Computed values

Formula; Space group; System; Theory; Remark; Result
NaBa4B3N6; Im-3m; n-type conduction; HSE06 with spin–orbit coupling; -; "maximum power factor divided by relaxation time at 600 K 35 ×10¹⁰ W/(m K² s); maximum power factor divided by relaxation time at 900 K 64 ×10¹⁰ W/(m K² s)"
ScZn3P3; P63/mmc; n-type conduction; r2SCAN with spin–orbit coupling; The undoped crystal's own electrons and holes change the coefficient by 10 μV/K or more up to 10¹⁸ per cm³ at 300 K, up to 10¹⁹ at 600 K and up to 10²⁰ at 900 K, and the second set's often at heavier doping and lower temperature too. Those values, of which some even have their sign reversed, hang on the gap, and on giving electrons and holes the same relaxation time. r2SCAN usually makes a gap too narrow; "maximum power factor divided by relaxation time at 300 K 31 ×10¹⁰ W/(m K² s); maximum power factor divided by relaxation time at 600 K 56 ×10¹⁰ W/(m K² s)"
low-temperature monoclinic Na2B12H12; -; p-type conduction; r2SCAN with spin–orbit coupling; The holes are so heavy that they may hop rather than move in bands, which the calculation assumes; "maximum power factor divided by relaxation time at 300 K 14 ×10¹⁰ W/(m K² s); maximum power factor divided by relaxation time at 600 K 13 ×10¹⁰ W/(m K² s); maximum power factor divided by relaxation time at 900 K 12 ×10¹⁰ W/(m K² s)"
Cu2MgSiSe4; I-42m; p-type conduction; HSE06 with spin–orbit coupling; -; "maximum power factor divided by relaxation time at 300 K 12 ×10¹⁰ W/(m K² s); maximum power factor divided by relaxation time at 600 K 44 ×10¹⁰ W/(m K² s); maximum power factor divided by relaxation time at 900 K 76 ×10¹⁰ W/(m K² s)"
Mg2Ga2S5; P-3m1; p-type conduction; HSE06 with spin–orbit coupling; -; "maximum power factor divided by relaxation time at 300 K 9.8 ×10¹⁰ W/(m K² s); maximum power factor divided by relaxation time at 600 K 21 ×10¹⁰ W/(m K² s); maximum power factor divided by relaxation time at 900 K 32 ×10¹⁰ W/(m K² s)"
Sr6Bi2O11; P1; p-type conduction; r2SCAN with spin–orbit coupling; -; "maximum power factor divided by relaxation time at 300 K 7.1 ×10¹⁰ W/(m K² s); maximum power factor divided by relaxation time at 600 K 6.1 ×10¹⁰ W/(m K² s); maximum power factor divided by relaxation time at 900 K 5.1 ×10¹⁰ W/(m K² s)"
Ca2NI; P63/mmc; holes; r2SCAN with spin–orbit coupling; -; "maximum power factor divided by relaxation time at 300 K 9.9 ×10¹⁰ W/(m K² s); maximum power factor divided by relaxation time at 600 K 21 ×10¹⁰ W/(m K² s)"
Ba2Ge; Pnma; p-type conduction; HSE06 with spin–orbit coupling; -; "maximum power factor divided by relaxation time at 300 K 9.4 ×10¹⁰ W/(m K² s); maximum power factor divided by relaxation time at 600 K 22 ×10¹⁰ W/(m K² s); maximum power factor divided by relaxation time at 900 K 32 ×10¹⁰ W/(m K² s)"
Bi6GeSe10; R-3m; n-type conduction; r2SCAN with spin–orbit coupling; The undoped crystal's own electrons and holes change the coefficient by 10 μV/K or more up to 10¹⁸ per cm³ at 300 K, up to 10¹⁹ at 600 K and up to 10¹⁹ at 900 K, and the second set's often at heavier doping and lower temperature too. Those values hang on the gap, and on giving electrons and holes the same relaxation time. r2SCAN usually makes a gap too narrow. HSE06 gives these bands a gap of 0.18 eV; "maximum power factor divided by relaxation time at 300 K 1.5 ×10¹⁰ W/(m K² s); maximum power factor divided by relaxation time at 600 K 5.2 ×10¹⁰ W/(m K² s)"
LaNb7O12; P21/c; p-type conduction; r2SCAN with spin–orbit coupling; The undoped crystal's own electrons and holes change the coefficient by 10 μV/K or more up to 10¹⁹ per cm³ at 600 K and up to 10²⁰ at 900 K, and the second set's often at heavier doping and lower temperature too. Those values hang on the gap, and on giving electrons and holes the same relaxation time. r2SCAN usually makes a gap too narrow; maximum power factor divided by relaxation time at 900 K 6.5 ×10¹⁰ W/(m K² s)
PaCl5; C2/c; p-type conduction; r2SCAN with spin–orbit coupling; -; "maximum power factor divided by relaxation time at 300 K 6.2 ×10¹⁰ W/(m K² s); maximum power factor divided by relaxation time at 600 K 10 ×10¹⁰ W/(m K² s); maximum power factor divided by relaxation time at 900 K 12 ×10¹⁰ W/(m K² s)"
SrZrSi2O7; P21/c; p-type conduction; r2SCAN with spin–orbit coupling; The holes are so heavy that they may hop rather than move in bands, which the calculation assumes; "maximum power factor divided by relaxation time at 600 K 6.6 ×10¹⁰ W/(m K² s); maximum power factor divided by relaxation time at 900 K 7.3 ×10¹⁰ W/(m K² s)"
BaCaSi; Pnma; electrons; HSE06 with spin–orbit coupling; -; "peak τ-scaled power factor σS²/τ at 300 K under the constraint abs(S) ≥ 100 μV K⁻¹ 2.7 ×10¹⁰ W/(m K² s); peak τ-scaled power factor σS²/τ at 900 K under the constraint abs(S) ≥ 100 μV K⁻¹ 18 ×10¹⁰ W/(m K² s)"
C6H8O4Zn; P-1; p-type conduction; HSE06 with spin–orbit coupling; The holes are so heavy that they may hop rather than move in bands, which the calculation assumes; "maximum power factor divided by relaxation time at 300 K 4.8 ×10¹⁰ W/(m K² s); maximum power factor divided by relaxation time at 600 K 6.0 ×10¹⁰ W/(m K² s); maximum power factor divided by relaxation time at 900 K 6.7 ×10¹⁰ W/(m K² s)"
Cu2ZnSiSe2S2; Fmm2; p-type conduction; HSE06 with spin–orbit coupling; -; peak τ-scaled power factor σS²/τ at 300 K under the constraint abs(S) ≥ 100 μV K⁻¹ 15 ×10¹⁰ W/(m K² s)
TiPtSi; F-43m; n-type conduction; HSE06 with spin–orbit coupling; -; "maximum power factor divided by relaxation time at 300 K 12 ×10¹⁰ W/(m K² s); maximum power factor divided by relaxation time at 600 K 45 ×10¹⁰ W/(m K² s); maximum power factor divided by relaxation time at 900 K 80 ×10¹⁰ W/(m K² s)"